First-principles data

Compound	Symmetry	Theory	Hole eff. mass (directional harmonic avg.) [m0]
Zn2Cd3MgO6	P3m1, #156	r2SCAN	0.515